Simulation summary

Within HSE06, Cs₄H₄TeSSe₂ in Cm, #8 (remark: doubtful: it relaxed to a cell whose proportions differ from the given one's by over 8%) is found to have an electron band mass of 0.39 mₑ.